At the PBEsol level, a (110) slab of GaNiSc2 (slab thickness of about 9 Å, indexed in the ordered cell, Ni atoms nearest the surface replaced with Pd) shows a mean nearest-neighbour distance of 2.715 Å, an out-of-plane distance between the outermost atoms of 7.071 Å and a substituent–host NN distance in the slab of 2.618 Å.
According to PBEsol, BiCd2O6Sb [R3] has an average ε∞ of 5.675 and a polarization-averaged long-wavelength refractive index of 2.382.
According to HSE06, a substitutional La impurity at the Ba site (10-fold site) in Ba2O9V3 [P2_1] (1-in-4 replacement) has a total spin magnetic moment of the cell of 3 μB.
At the WC level, Mo3Ti(010) surface [Cmmm] (film 11.2 angstroms in thickness) shows a workfunction of 4.61 eV.
At the r²SCAN+rVV10 level, a substitutional P impurity at the S site (site 3 of 4) in Al4BaS7 [Pmn2_1] (1-in-14 replacement) (remark: doubtful) shows a theoretical maximum bandgap in the neighbourhood of the Fermi energy of 1.768 eV.
At the r²SCAN+SOC level, a substitutional Hg impurity at the In site in InNb3 [P4/mmm] (1-in-8 replacement) shows a substitutional energy of 0.33 eV.
At the PBEsol level, NSSc4 [C2/m] shows an enthalpy of formation of -1.33 eV/atom.
According to r2SCAN, a neutral Ru vacancy defect (next to 8 Al, 1 Ni and 5 Ru) in Al2CuNiRu2 [P4mm] (calculated in a cell of 24 atoms) has a mean radial shift ⟨Δr⟩ of the defect's first neighbours (negative if inward) of -0.009 Å and a largest host-atom relaxation distance of 0.068 Å.